Within G0W0 from r²SCAN, 312 MAX phase Ti<sub>3</sub>GeC<sub>2</sub> is found to have an excited-electron lifetime at 2 eV from one-shot GW of 7.5 fs, a single-shot GW inelastic MFP of excited electrons at 2 eV of 2.1 nm, a single-shot GW inelastic MFP of excited electrons at 5 eV of 0.5 nm, a G0W0 hole lifetime at 2 eV of 17.1 fs and a G0W0 hole inelastic mean free path at 2 eV of 5.46 nm. Within G0W0 from r²SCAN, HfTe2 (space group P-3m1) is found to have an excited-electron lifetime at 2 eV from one-shot GW of 4.2 fs, a single-shot GW inelastic MFP of excited electrons at 2 eV of 2.0 nm, a single-shot GW inelastic MFP of excited electrons at 5 eV of 1.78 nm, a G0W0 hole lifetime at 2 eV of 7.3 fs and a G0W0 hole inelastic mean free path at 2 eV of 3.5 nm. orthorhombic PdSi was studied in G0W0 from r²SCAN, where its excited-electron lifetime at 2 eV from one-shot GW equals 9.6 fs, its single-shot GW inelastic MFP of excited electrons at 2 eV equals 7.1 nm, its single-shot GW inelastic MFP of excited electrons at 5 eV equals 1.8 nm, its G0W0 hole lifetime at 2 eV equals 14.8 fs and its G0W0 hole inelastic mean free path at 2 eV equals 7.5 nm. AgSbSe2 (space group R-3m) was studied in G0W0 from r²SCAN, where its excited-electron lifetime at 2 eV from one-shot GW equals 23.0 fs, its single-shot GW inelastic MFP of excited electrons at 2 eV equals 15.4 nm, its single-shot GW inelastic MFP of excited electrons at 5 eV equals 2.3 nm, its G0W0 hole lifetime at 2 eV equals 23.7 fs and its G0W0 hole inelastic mean free path at 2 eV equals 17.3 nm. Within G0W0 from r²SCAN, MnP-type NiGe is found to have an excited-electron lifetime at 2 eV from one-shot GW of 9.1 fs, a single-shot GW inelastic MFP of excited electrons at 2 eV of 7.4 nm, a single-shot GW inelastic MFP of excited electrons at 5 eV of 1.7 nm, a G0W0 hole lifetime at 2 eV of 9.4 fs and a G0W0 hole inelastic mean free path at 2 eV of 1.0 nm. Within G0W0 from r²SCAN, Sc<sub>3</sub>Bi<sub>2</sub>Se (space group Fddd, orthorhombic) is found to have an excited-electron lifetime at 2 eV from one-shot GW of 2.4 fs, a single-shot GW inelastic MFP of excited electrons at 2 eV of 0.5 nm, a single-shot GW inelastic MFP of excited electrons at 5 eV of 0.6 nm, a G0W0 hole lifetime at 2 eV of 11.0 fs and a G0W0 hole inelastic mean free path at 2 eV of 2.75 nm. Within G0W0 from r²SCAN, Pt3Pb2Te2 (space group Pmmn) is found to have an excited-electron lifetime at 2 eV from one-shot GW of 7.9 fs, a single-shot GW inelastic MFP of excited electrons at 2 eV of 3.7 nm, a single-shot GW inelastic MFP of excited electrons at 5 eV of 1.3 nm, a G0W0 hole lifetime at 2 eV of 7.9 fs and a G0W0 hole inelastic mean free path at 2 eV of 1.39 nm. Within G0W0 from r²SCAN, ordered ScSe<sub>0.5</sub>S<sub>0.5</sub> (space group R-3m, rhombohedral) is found to have an excited-electron lifetime at 2 eV from one-shot GW of 2.41 fs, a single-shot GW inelastic MFP of excited electrons at 2 eV of 0.6 nm, a single-shot GW inelastic MFP of excited electrons at 5 eV of 0.5 nm, a G0W0 hole lifetime at 2 eV of 1.8 fs and a G0W0 hole inelastic mean free path at 2 eV of 0.7 nm. Ni3In4 (space group C2/m) was studied in G0W0 from r²SCAN, where its excited-electron lifetime at 2 eV from one-shot GW equals 7.5 fs, its single-shot GW inelastic MFP of excited electrons at 2 eV equals 7.0 nm, its single-shot GW inelastic MFP of excited electrons at 5 eV equals 2.5 nm, its G0W0 hole lifetime at 2 eV equals 2.5 fs and its G0W0 hole inelastic mean free path at 2 eV equals 0.3 nm. Within G0W0 from r²SCAN, Sc<sub>2</sub>GeSe (space group Cmcm, orthorhombic) (start: r²SCAN) is found to have an excited-electron lifetime at 2 eV from one-shot GW of 2.97 fs, a single-shot GW inelastic MFP of excited electrons at 2 eV of 0.6 nm, a G0W0 hole lifetime at 2 eV of 6.7 fs, a G0W0 hole inelastic mean free path at 2 eV of 3.2 nm and a single-shot GW inelastic MFP of excited electrons at 5 eV of 0.5 nm. Within G0W0 from r²SCAN, Mo<sub>2</sub>RuB<sub>2</sub> (space group Pnnm, orthorhombic) is found to have an excited-electron lifetime at 2 eV from one-shot GW of 5.7 fs, a single-shot GW inelastic MFP of excited electrons at 2 eV of 1.4 nm, a single-shot GW inelastic MFP of excited electrons at 5 eV of 0.6 nm, a G0W0 hole lifetime at 2 eV of 8.1 fs and a G0W0 hole inelastic mean free path at 2 eV of 1.7 nm. Th<sub>4</sub>B<sub>2</sub>C<sub>4</sub>O (space group C2/m, monoclinic) was studied in G0W0 from r²SCAN, where its excited-electron lifetime at 2 eV from one-shot GW equals 6.5 fs, its single-shot GW inelastic MFP of excited electrons at 2 eV equals 1.3 nm, its single-shot GW inelastic MFP of excited electrons at 5 eV equals 0.3 nm, its G0W0 hole lifetime at 2 eV equals 5.7 fs and its G0W0 hole inelastic mean free path at 2 eV equals 1.3 nm. Within G0W0 from r²SCAN, Li5PdZn (space group R3m) is found to have an excited-electron lifetime at 2 eV from one-shot GW of 3.3 fs, a single-shot GW inelastic MFP of excited electrons at 2 eV of 3.1 nm, a single-shot GW inelastic MFP of excited electrons at 5 eV of 0.82 nm, a G0W0 hole lifetime at 2 eV of 8.4 fs and a G0W0 hole inelastic mean free path at 2 eV of 1.9 nm. Within G0W0 from r²SCAN, Y<sub>4</sub>CN (space group C2/m, monoclinic) (start: r²SCAN) is found to have an excited-electron lifetime at 2 eV from one-shot GW of 2.4 fs, a single-shot GW inelastic MFP of excited electrons at 2 eV of 1.1 nm, a G0W0 hole lifetime at 2 eV of 4.4 fs, a G0W0 hole inelastic mean free path at 2 eV of 0.7 nm and a single-shot GW inelastic MFP of excited electrons at 5 eV of 0.4 nm. Within G0W0 from r²SCAN, AcPt3 (space group Pm-3m) is found to have an excited-electron lifetime at 2 eV from one-shot GW of 13.2 fs, a single-shot GW inelastic MFP of excited electrons at 2 eV of 5.6 nm, a single-shot GW inelastic MFP of excited electrons at 5 eV of 2.5 nm, a G0W0 hole lifetime at 2 eV of 5.8 fs and a G0W0 hole inelastic mean free path at 2 eV of 1.3 nm. Within G0W0 from r²SCAN, CdI2-type ZrTe<sub>2</sub> is found to have an excited-electron lifetime at 2 eV from one-shot GW of 3.6 fs, a single-shot GW inelastic MFP of excited electrons at 2 eV of 0.8 nm, a single-shot GW inelastic MFP of excited electrons at 5 eV of 1.3 nm, a G0W0 hole lifetime at 2 eV of 6.4 fs and a G0W0 hole inelastic mean free path at 2 eV of 2.8 nm.